Simulation summary

* ordered W0.6Mo0.4Si2 in C2/m: PW91 density of states within about 0.4 eV of the Fermi level 0.122 states/eV per atom
* InAl2P3 in Cm, Sn substituting for In, 1 in 6: PBE (remark: doubtful) substitution energy 1.09 eV